DFT results

According to r2SCAN meta-GGA, In2O3 (space group Ia-3) with 4.17% of the O atoms replaced by H (1.9×10²¹ cm⁻³) (periodically doped with neutral impurities, r2SCAN cell parameters from before doping) (remark: not checked against measurements) has a mean linear eigenstrain of the cell of 0.329 %, a dopant-induced linear strain normalized to dopant density of 1.72 Å3 and a computed bandgap shift caused solely by the dopants' lattice strain of -0.056 eV.

According to r2SCAN meta-GGA, In2O3 (Ia-3) doped with tungsten to 9.5×10²⁰ cm⁻³ (3.12% of the indium sites) (periodic array of neutral dopants, site beside 6 O, at the undoped r2SCAN lattice, site symmetry 2) (remark: not checked against measurements; another form is close in energy, and other methods may prefer it) has a mean linear eigenstrain of the cell of 0.074 %, a dopant-induced linear strain normalized to dopant density of 0.78 Å3 and a computed bandgap shift caused solely by the dopants' lattice strain of -0.013 eV.